{"compound": "A15 Zr3Au", "space_group": "Pm-3n", "method": "SCAN+rVV10", "remark": "doubtful: it includes the strain energy of another functional's geometry", "formation energy [eV/atom]": -0.54}
{"compound": "InGa3P2As2", "space_group": "P3m1", "method": "HSE06 hybrid DFT", "remark": "doubtful: it includes the strain energy of another functional's geometry", "formation energy [eV/atom]": -0.41}
{"compound": "Ba2C3", "space_group": "Pnnm", "method": "r2SCAN meta-GGA", "formation energy [eV/atom]": -0.21}
{"compound": "Li4CdN2", "space_group": "R-3m", "method": "DFT (PBEsol)", "formation energy [eV/atom]": -0.33}
{"compound": "BaSr3SnGe3", "space_group": "Pmm2", "method": "MS-PBEl", "remark": "doubtful: it includes the strain energy of another functional's geometry", "formation energy [eV/atom]": -0.62}
{"compound": "Pd2CuSn", "space_group": "I4/mmm", "method": "r2SCAN+SOC", "formation energy [eV/atom]": -0.38}
{"compound": "BaSrAu2Si4P6", "space_group": "Pm", "method": "optB88-vdW", "remark": "doubtful: it includes the strain energy of another functional's geometry", "formation energy [eV/atom]": -0.47}
{"compound": "NaMgBN2", "space_group": "I-4m2", "method": "RPA@r2SCAN", "formation energy [eV/atom]": -0.79}
{"compound": "Mg2Sn3S3Se2", "space_group": "R-3m", "method": "r2SCAN meta-GGA", "formation energy [eV/atom]": -0.81}
{"compound": "monoclinic Ga2S3", "space_group": "Cc", "method": "r2SCAN meta-GGA", "formation energy [eV/atom]": -0.82, "experiment": "formation enthalpy -516.3 kJ/mol (298 K)"}
{"compound": "calcium molybdate (CaMoO4)", "space_group": "Cmcm", "method": "r2SCAN meta-GGA", "formation energy [eV/atom]": -2.68, "experiment": "CaMoO4 (I41/a): formation enthalpy -369.5 kcal/mol (298 K)"}
{"compound": "Cu3Ge", "space_group": "I4/mmm", "method": "RPA@r2SCAN", "formation energy [eV/atom]": 0.00}
{"compound": "SnPb5C4Ge2", "space_group": "P1", "method": "HSE06 hybrid DFT", "formation energy [eV/atom]": 1.12}
{"compound": "TaRh2Al", "space_group": "Fm-3m", "method": "DFT (PBEsol)", "formation energy [eV/atom]": -0.68}
{"compound": "HfZrNiSi3", "space_group": "Amm2", "method": "r2SCAN meta-GGA", "formation energy [eV/atom]": -0.48}
{"compound": "Cd4SnTe5", "space_group": "R3m", "method": "MACE-MPA-0+D3(BJ) (machine-learned potential)", "formation energy [eV/atom]": -0.27}
{"compound": "K6OSI2", "space_group": "Fm-3m", "method": "HSE06 hybrid DFT", "formation energy [eV/atom]": -1.30}
{"compound": "Ti2Ru3Al", "space_group": "P4/mmm", "method": "r2SCAN meta-GGA", "formation energy [eV/atom]": -0.85}
{"compound": "TaRu3Al2", "space_group": "P4/mmm", "method": "DFT (PBEsol)", "formation energy [eV/atom]": -0.65}
{"compound": "TiTaGe", "space_group": "Pmmn", "method": "DFT (PBEsol)", "formation energy [eV/atom]": -0.50}
{"compound": "Mg2TaO3", "space_group": "C2/m", "method": "r2SCAN meta-GGA", "formation energy [eV/atom]": -2.18}
{"compound": "NaGaSe2", "space_group": "I-42d", "method": "HSE06 hybrid DFT", "formation energy [eV/atom]": -0.99}
{"compound": "scandium(III) sulfide (Sc2S3)", "space_group": "C2/m", "method": "DFT-LDA", "remark": "doubtful: it includes the strain energy of another functional's geometry", "formation energy [eV/atom]": -2.08, "experiment": "Sc2S3 (Fddd): formation enthalpy -1171.5 kJ/mol (298 K)"}
{"compound": "InGaAlBAs3N", "space_group": "P1", "method": "DFT (PBEsol)", "formation energy [eV/atom]": -0.16}
{"compound": "In4BNP4", "space_group": "R3m", "method": "r2SCAN meta-GGA", "formation energy [eV/atom]": -0.01}
{"compound": "Be4CdZn3Se8", "space_group": "P3m1", "method": "rSCAN", "remark": "doubtful: it includes the strain energy of another functional's geometry", "formation energy [eV/atom]": -0.82}
{"compound": "CaPtNiSi2", "space_group": "I-4m2", "method": "PET-OMat-S (machine-learned potential)", "formation energy [eV/atom]": -0.78}
{"compound": "Hf2MoCN2", "space_group": "Imm2", "method": "SevenNet-l3i5 (machine-learned potential)", "formation energy [eV/atom]": -1.09}
{"compound": "AlTlBi2", "space_group": "I-42d", "method": "HSE06 hybrid DFT", "formation energy [eV/atom]": 0.08}
{"compound": "LaInOTe2", "space_group": "Aem2", "method": "r2SCAN meta-GGA", "formation energy [eV/atom]": -1.80}
{"compound": "ordered In0.25Ga0.75Sb", "space_group": "R3m", "method": "PBEsol+D3(BJ)", "remark": "doubtful: it includes the strain energy of another functional's geometry", "formation energy [eV/atom]": -0.02}
{"compound": "SnZn3SeTe3", "space_group": "R3m", "method": "DFT (PBEsol)", "formation energy [eV/atom]": -0.22}